DFT results

| Formula | System | Theory | Remark | Change in atomic-sphere s occupancy Δns (same atom, with the defect minus without) |
|---|---|---|---|---|
| amorphous In-Ga-Zn oxide (In:Ga:Zn = 5:1:3) | Ga atom (with a share of the trapped electrons; neighbours O at 1.84, 1.91 and 1.92 Å; nearest metal In at 2.84 Å; 1.83 Å from the defect) at an O vacancy (charge 0; the missing O was bonded to 2 In, 1 Ga and 1 Zn; nearest metals Ga at 1.8 Å, In at 2.1 Å, In at 2.1 Å, Zn at 2.5 Å and Ga at 3.5 Å) | r²SCAN | a learned potential made the glass | 0.07 |
| amorphous Ga2O3 | Ga atom (with a share of the trapped electrons; neighbours O at 1.92, 1.94 and 1.97 Å; nearest metal Ga at 2.87 Å; 1.43 Å from the defect) at an O vacancy (charge 0; the missing O was bonded to 4 Ga; nearest metals Ga at 1.4 Å, Ga at 2.0 Å, Ga at 2.1 Å, Ga at 2.2 Å and Ga at 3.4 Å) | r²SCAN | a learned potential made the glass | 0.17 |
| a-InGaZnO4 | In atom (with a share of the trapped electrons; neighbours O at 2.15, 2.23, 2.31, 2.31 and 2.34 Å; nearest metal In at 2.81 Å; 2.98 Å from the defect) at interstitial H (charge -1; as a hydroxyl; nearest metals Zn at 2.2 Å, Zn at 2.3 Å, Ga at 2.4 Å, In at 2.7 Å and In at 3.0 Å) | r²SCAN | a learned potential made the glass; it may ionize in a larger cell; metals trap two of the electrons, and in HSE06 such forms are almost never as stable as charge +1; includes a lasting rearrangement of the glass | 0.12 |
| amorphous phase of In-Ga-Zn-O with 3:1:1 cation stoichiometry | Ga atom (with a share of the trapped electrons; neighbours O at 1.87, 1.90 and 1.91 Å; nearest metal In at 2.73 Å; 1.7 Å from the defect) at an O vacancy (charge 0; the missing O was bonded to 2 In, 1 Ga and 1 Zn; nearest metals In at 1.4 Å, Ga at 1.7 Å, Zn at 2.5 Å, In at 2.5 Å and In at 3.7 Å) | r²SCAN | a learned potential made the glass | 0.07 |
| amorphous phase of In-Ga-Zn-O with 4:1:1 cation stoichiometry | Ga atom (with a share of the trapped electrons; neighbours O at 1.83, 1.87 and 1.93 Å; nearest metal Zn at 2.74 Å; 1.57 Å from the defect) at an O vacancy (charge 0; the missing O was bonded to 1 In, 1 Ga and 2 Zn; nearest metals Ga at 1.6 Å, In at 1.7 Å, Zn at 2.4 Å, Zn at 2.5 Å and Zn at 3.5 Å) | r²SCAN | a learned potential made the glass | 0.07 |
| amorphous phase of In-Ga-Zn-O with 1:3:6 cation stoichiometry | In atom (with a share of the trapped electrons; neighbours O at 2.23, 2.26, 2.33 and 2.43 Å; nearest metal Zn at 2.97 Å; 3.5 Å from the defect) at interstitial H (charge -1; as a hydroxyl; nearest metals Zn at 2.5 Å, Zn at 2.6 Å, In at 2.7 Å, Ga at 3.0 Å and Zn at 3.0 Å) | r²SCAN | a learned potential made the glass; it may ionize in a larger cell; metals trap two of the electrons, and in HSE06 such forms are almost never as stable as charge +1; includes a lasting rearrangement of the glass | 0.26 |
| amorphous In-Ga-Zn oxide (In:Ga:Zn = 4:2:3) | Ga atom (with a share of the trapped electrons; neighbours O at 1.84, 1.90 and 2.01 Å; nearest metal Zn at 2.54 Å; 1.53 Å from the defect) at an O vacancy (charge 0; the missing O was bonded to 1 In, 1 Ga and 1 Zn; nearest metals Ga at 1.5 Å, Zn at 1.6 Å, In at 2.1 Å, In at 3.2 Å and In at 3.4 Å) | r²SCAN | a learned potential made the glass | 0.10 |
| amorphous indium-zinc oxide (1:3 In:Zn) | Zn atom (with a share of the trapped electrons; neighbours O at 1.98, 1.99 and 2.06 Å; nearest metal Zn at 2.51 Å; 1.91 Å from the defect) at an O vacancy (charge 0; the missing O was bonded to 4 Zn; nearest metals Zn at 1.5 Å, Zn at 1.9 Å, Zn at 2.2 Å, Zn at 2.3 Å and Zn at 3.3 Å) | r²SCAN | a learned potential made the glass; includes a lasting rearrangement of the glass | 0.08 |
| amorphous phase of In-Ga-Zn-O with 1:1:4 cation stoichiometry | Zn atom (with a share of the trapped electrons; neighbours O at 1.91, 2.01 and 2.04 Å; nearest metal Ga at 2.50 Å; 3.28 Å from the defect) at interstitial H (charge -1; as a hydroxyl; nearest metals Zn at 2.5 Å, Zn at 2.5 Å, Zn at 2.5 Å, Zn at 2.6 Å and Zn at 3.1 Å) | r²SCAN | a learned potential made the glass; metals trap two of the electrons, and in HSE06 such forms are almost never as stable as charge +1 | 0.05 |
| amorphous In-Ga-Zn oxide (In:Ga:Zn = 5:1:6) | In atom (with a share of the trapped electrons; neighbours O at 2.06, 2.25 and 2.33 Å; nearest metal In at 2.88 Å; 3.65 Å from the defect) at interstitial H (charge -1; as a hydroxyl; nearest metals Zn at 2.4 Å, Zn at 2.5 Å, In at 2.7 Å, Zn at 2.9 Å and Zn at 3.3 Å) | r²SCAN | a learned potential made the glass; it may ionize in a larger cell; metals trap two of the electrons, and in HSE06 such forms are almost never as stable as charge +1 | 0.27 |
| amorphous indium-gallium oxide (1:1 In:Ga) | Ga atom (with a share of the trapped electrons; neighbours O at 1.86, 1.88, 1.98 and 2.05 Å; nearest metal In at 2.70 Å; 3.07 Å from the defect) at an O vacancy holding one H (charge -1; as H on metal; the missing O was bonded to 4 In; nearest metals In at 2.1 Å, In at 2.3 Å, In at 2.3 Å, In at 2.6 Å and Ga at 3.1 Å) | r²SCAN | a learned potential made the glass; it may ionize in a larger cell; metals trap two of the electrons, and in HSE06 such forms are almost never as stable as charge +1 | 0.06 |
| amorphous In-Ga-Zn oxide (In:Ga:Zn = 2:3:1) | Ga atom (with a share of the trapped electrons; neighbours O at 1.84, 1.87 and 2.29 Å; nearest metal Ga at 2.48 Å; 1.45 Å from the defect) at an O vacancy (charge 0; the missing O was bonded to 1 In and 2 Ga; nearest metals Ga at 1.4 Å, Ga at 1.7 Å, In at 2.3 Å, Ga at 3.5 Å and Zn at 3.6 Å) | r²SCAN | a learned potential made the glass | 0.14 |
| amorphous phase of In-Ga-Zn-O with 10:1:1 cation stoichiometry | In atom (with a share of the trapped electrons; neighbours O at 2.12, 2.19, 2.20, 2.23 and 2.29 Å; nearest metal Zn at 3.06 Å; 2.15 Å from the defect) at an O vacancy (charge 0; the missing O was bonded to 2 In and 1 Ga; nearest metals Ga at 1.8 Å, In at 2.1 Å, In at 2.6 Å, In at 3.1 Å and In at 3.2 Å) | r²SCAN | a learned potential made the glass; it may ionize in a larger cell | 0.06 |
| amorphous phase of In-Ga-Zn-O with 2:1:1 cation stoichiometry | Ga atom (with a share of the trapped electrons; neighbours O at 1.89, 1.93, 2.01 and 2.31 Å; nearest metal Zn at 2.73 Å; 1.78 Å from the defect) at an O vacancy (charge 0; the missing O was bonded to 1 In, 1 Ga and 2 Zn; nearest metals In at 1.5 Å, Ga at 1.8 Å, Zn at 1.8 Å, Zn at 2.8 Å and Ga at 3.7 Å) | r²SCAN | a learned potential made the glass | 0.07 |
| amorphous indium-gallium oxide (3:1 In:Ga) | In atom (with a share of the trapped electrons; neighbours O at 2.11, 2.11, 2.26 and 2.42 Å; nearest metal Ga at 2.74 Å; 1.66 Å from the defect) at an O vacancy holding one H (charge -1; as H on metal; the missing O was bonded to 3 In and 1 Ga; nearest metals Ga at 1.3 Å, In at 1.7 Å, In at 2.6 Å, In at 2.6 Å and In at 3.7 Å) | r²SCAN | a learned potential made the glass; metals trap two of the electrons, and in HSE06 such forms are almost never as stable as charge +1 | 0.12 |
| amorphous phase of In-Ga-Zn-O with 1:4:1 cation stoichiometry | In atom (with a share of the trapped electrons; neighbours O at 2.10, 2.12, 2.16 and 2.35 Å; nearest metal Ga at 2.74 Å; 1.77 Å from the defect) at an O vacancy holding one H (charge -1; as H on metal; the missing O was bonded to 1 In and 2 Ga; nearest metals Ga at 1.7 Å, In at 1.8 Å, Ga at 2.3 Å, Ga at 3.2 Å and Ga at 3.3 Å) | r²SCAN | a learned potential made the glass; metals trap two of the electrons, and in HSE06 such forms are almost never as stable as charge +1 | 0.10 |
| amorphous indium-zinc oxide (1:1 In:Zn) | In atom (with a share of the trapped electrons; neighbours O at 2.09, 2.10, 2.14 and 2.19 Å; nearest metal In at 2.95 Å; 3.92 Å from the defect) at interstitial H (charge -1; as a hydroxyl; nearest metals In at 2.6 Å, In at 2.6 Å, Zn at 2.7 Å, In at 2.7 Å and In at 2.9 Å) | r²SCAN | a learned potential made the glass; it may ionize in a larger cell; metals trap two of the electrons, and in HSE06 such forms are almost never as stable as charge +1 | 0.05 |
| amorphous phase of In-Ga-Zn-O with 3:2:1 cation stoichiometry | In atom (with a share of the trapped electrons; neighbours O at 2.10, 2.25, 2.27 and 2.29 Å; nearest metal Ga at 2.88 Å; 1.88 Å from the defect) at an O vacancy (charge 0; the missing O was bonded to 2 In and 2 Ga; nearest metals In at 1.9 Å, Ga at 2.2 Å, In at 2.3 Å, Ga at 2.4 Å and In at 2.9 Å) | r²SCAN | a learned potential made the glass | 0.20 |
| amorphous In-Ga-Zn oxide (In:Ga:Zn = 1:2:1) | In atom (with a share of the trapped electrons; neighbours O at 2.11, 2.19, 2.34 and 2.43 Å; H at 2.22 Å; nearest metal Ga at 2.60 Å; 2.13 Å from the defect) at an O vacancy holding one H (charge -1; as H on metal; the missing O was bonded to 1 In, 1 Ga and 1 Zn; nearest metals Ga at 1.7 Å, In at 2.1 Å, Zn at 2.5 Å, Ga at 2.9 Å and Ga at 3.1 Å) | r²SCAN | a learned potential made the glass; it may ionize in a larger cell; metals trap two of the electrons, and in HSE06 such forms are almost never as stable as charge +1 | 0.14 |
| amorphous gallium-zinc oxide (1:5 Ga:Zn) | Ga atom (with a share of the trapped electrons; neighbours O at 1.84, 1.89 and 1.95 Å; nearest metal Zn at 2.34 Å; 2.46 Å from the defect) at an O vacancy holding one H (charge -1; as H on metal; the missing O was bonded to 2 Ga and 1 Zn; nearest metals Ga at 1.7 Å, Zn at 1.8 Å, Ga at 2.5 Å, Zn at 3.1 Å and Zn at 3.3 Å) | r²SCAN | a learned potential made the glass; metals trap two of the electrons, and in HSE06 such forms are almost never as stable as charge +1 | 0.09 |
| amorphous In2O3 | In atom (with a share of the trapped electrons; neighbours O at 2.10, 2.16, 2.25 and 2.43 Å; nearest metal In at 2.86 Å; 1.75 Å from the defect) at an O vacancy (charge 0; the missing O was bonded to 3 In; nearest metals In at 1.8 Å, In at 1.8 Å, In at 2.5 Å, In at 3.4 Å and In at 3.7 Å) | r²SCAN | a learned potential made the glass | 0.11 |
| amorphous phase of In-Ga-Zn-O with 2:1:3 cation stoichiometry | In atom (with a share of the trapped electrons; neighbours O at 2.20, 2.28 and 2.34 Å; nearest metal Ga at 3.21 Å; 1.92 Å from the defect) at an O vacancy (charge 0; the missing O was bonded to 2 In, 1 Ga and 1 Zn; nearest metals In at 1.9 Å, In at 2.2 Å, Ga at 2.4 Å, Zn at 3.0 Å and Zn at 3.4 Å) | r²SCAN | a learned potential made the glass; includes a lasting rearrangement of the glass | 0.26 |
| amorphous indium-gallium oxide (1:5 In:Ga) | Ga atom (with a share of the trapped electrons; neighbours O at 1.91, 1.92 and 1.93 Å; nearest metal Ga at 2.46 Å; 1.52 Å from the defect) at an O vacancy (charge 0; the missing O was bonded to 3 Ga; nearest metals Ga at 1.5 Å, Ga at 1.6 Å, Ga at 2.2 Å, Ga at 3.5 Å and Ga at 3.9 Å) | r²SCAN | a learned potential made the glass | 0.10 |
| amorphous phase of In-Ga-Zn-O with 1:1:2 cation stoichiometry | In atom (with a share of the trapped electrons; neighbours O at 2.14, 2.20, 2.31 and 2.34 Å; nearest metal Zn at 2.75 Å; 1.69 Å from the defect) at an O vacancy holding one H (charge -1; as H on metal; the missing O was bonded to 2 In and 2 Zn; nearest metals In at 1.7 Å, Zn at 1.9 Å, Zn at 2.0 Å, Zn at 2.6 Å and Zn at 3.3 Å) | r²SCAN | a learned potential made the glass; it may ionize in a larger cell; metals trap two of the electrons, and in HSE06 such forms are almost never as stable as charge +1; includes a lasting rearrangement of the glass | 0.14 |